Calculated properties

FrBiTe2 in R-3m was studied in r2SCAN with spin–orbit coupling, where its SOC-induced valence-band spin splitting equals 0.00 meV, its spin-splitting parameter α of the valence band equals 0.00 eV Å, its spin-orbit-induced spin splitting in the conduction band equals 0.00 meV and its linear spin-splitting coefficient of the conduction band equals 0.00 eV Å.
Within r2SCAN with spin–orbit coupling, C$_{6}$H$_{3}$KN$_{8}$O$_{9}$ in P-1 is found to have a SOC-induced valence-band spin splitting of 0.00 meV, a spin-splitting parameter α of the valence band of 0.00 eV Å, a spin-orbit-induced spin splitting in the conduction band of 0.00 meV and a linear spin-splitting coefficient of the conduction band of 0.00 eV Å.
Within r2SCAN with spin–orbit coupling, post-perovskite NaZnF$_{3}$ is found to have a SOC-induced valence-band spin splitting of 0.00 meV, a spin-splitting parameter α of the valence band of 0.00 eV Å, a spin-orbit-induced spin splitting in the conduction band of 0.00 meV and a linear spin-splitting coefficient of the conduction band of 0.00 eV Å.
Rb2CaCd2S4 in C2/m was studied in r2SCAN with spin–orbit coupling, where its SOC-induced valence-band spin splitting equals 0.00 meV, its spin-splitting parameter α of the valence band equals 0.00 eV Å, its spin-orbit-induced spin splitting in the conduction band equals 0.00 meV and its linear spin-splitting coefficient of the conduction band equals 0.00 eV Å.
Within r2SCAN with spin–orbit coupling, C$_{8}$H$_{12}$Br$_{4}$Se in P-1 is found to have a SOC-induced valence-band spin splitting of 0.00 meV, a spin-splitting parameter α of the valence band of 0.00 eV Å, a spin-orbit-induced spin splitting in the conduction band of 0.00 meV and a linear spin-splitting coefficient of the conduction band of 0.00 eV Å.
Ag$_{3}$AsSe$_{3}$ in C2/c was studied in r2SCAN with spin–orbit coupling, where its SOC-induced valence-band spin splitting equals 0.00 meV, its spin-splitting parameter α of the valence band equals 0.00 eV Å, its spin-orbit-induced spin splitting in the conduction band equals 0.00 meV and its linear spin-splitting coefficient of the conduction band equals 0.00 eV Å.
Within r2SCAN with spin–orbit coupling, Ba$_{2}$BiInO$_{6}$ in Pn-3 is found to have a SOC-induced valence-band spin splitting of 0.00 meV, a spin-splitting parameter α of the valence band of 0.00 eV Å, a spin-orbit-induced spin splitting in the conduction band of 0.00 meV and a linear spin-splitting coefficient of the conduction band of 0.00 eV Å.
Within r2SCAN with spin–orbit coupling, Ca$_{3}$B$_{2}$S$_{6}$ in C2/c is found to have a SOC-induced valence-band spin splitting of 0.00 meV, a spin-splitting parameter α of the valence band of 0.00 eV Å, a spin-orbit-induced spin splitting in the conduction band of 0.00 meV and a linear spin-splitting coefficient of the conduction band of 0.00 eV Å.
CuZn$_{3}$InS$_{5}$ in P1 was studied in r2SCAN with spin–orbit coupling, where its SOC-induced valence-band spin splitting equals 0.00 meV and its spin-orbit-induced spin splitting in the conduction band equals 0.00 meV.
Within r2SCAN with spin–orbit coupling, BaMg$_{2}$As$_{2}$ in Fddd is found to have a SOC-induced valence-band spin splitting of 0.00 meV, a spin-splitting parameter α of the valence band of 0.00 eV Å, a spin-orbit-induced spin splitting in the conduction band of 0.00 meV and a linear spin-splitting coefficient of the conduction band of 0.00 eV Å.
Sr$_{6}$Te$_{3}$Se$_{2}$S in C2/m was studied in r2SCAN with spin–orbit coupling, where its SOC-induced valence-band spin splitting equals 0.00 meV, its spin-splitting parameter α of the valence band equals 0.00 eV Å, its spin-orbit-induced spin splitting in the conduction band equals 0.00 meV and its linear spin-splitting coefficient of the conduction band equals 0.00 eV Å.
Within r2SCAN with spin–orbit coupling, C$_{13}$H$_{10}$F$_{2}$N$_{2}$O$_{3}$ in P-1 is found to have a SOC-induced valence-band spin splitting of 0.00 meV, a spin-splitting parameter α of the valence band of 0.00 eV Å, a spin-orbit-induced spin splitting in the conduction band of 0.00 meV and a linear spin-splitting coefficient of the conduction band of 0.00 eV Å.
C6H15Cl3N3Sc in P21/m was studied in r2SCAN with spin–orbit coupling, where its SOC-induced valence-band spin splitting equals 0.00 meV, its spin-splitting parameter α of the valence band equals 0.00 eV Å, its spin-orbit-induced spin splitting in the conduction band equals 0.00 meV and its linear spin-splitting coefficient of the conduction band equals 0.00 eV Å.
Within r2SCAN with spin–orbit coupling, LaCuO$_{2}$ in P6$_{3}$/mmc is found to have a SOC-induced valence-band spin splitting of 0.00 meV, a spin-splitting parameter α of the valence band of 0.00 eV Å, a spin-orbit-induced spin splitting in the conduction band of 0.00 meV and a linear spin-splitting coefficient of the conduction band of 0.00 eV Å.
Within r2SCAN with spin–orbit coupling, ordered Rb$_{1.5}$Na$_{0.5}$Se in Ibam is found to have a SOC-induced valence-band spin splitting of 0.00 meV, a spin-splitting parameter α of the valence band of 0.00 eV Å, a spin-orbit-induced spin splitting in the conduction band of 0.00 meV and a linear spin-splitting coefficient of the conduction band of 0.00 eV Å.
SrAg$_{2}$SiSe$_{2}$S$_{2}$ in C2 was studied in r2SCAN with spin–orbit coupling, where its SOC-induced valence-band spin splitting equals 0.00 meV, its spin-orbit-induced spin splitting in the conduction band equals 0.00 meV and its linear spin-splitting coefficient of the conduction band equals 0.07 eV Å.